Simulation summary

According to r2SCAN meta-GGA, RuCuAl4 (No. 12) (ε_[100] = -3%, uniaxial) has a unit cell dimension a of 8.604 angstrom, a b-axis length of 3.204 angstrom, a c of 6.351 angstrom, a ρ of 5.520 g cm⁻³, an average distance from each atom to its closest neighbor of 2.577 angstrom and a minimum distance from Cu to its nearest neighbors of 2.559 angstrom.
At the HSE06 hybrid DFT level, In3Al2PSb4 (C2) (+3% biaxial strain in the (001) plane) shows a unit cell dimension a of 14.30 angstrom, a b-axis length of 6.438 angstrom, a c of 9.791 angstrom, a ρ of 4.830 g cm⁻³, an average distance from each atom to its closest neighbor of 2.621 angstrom and a minimum distance from Sb to its nearest neighbors of 2.696 angstrom.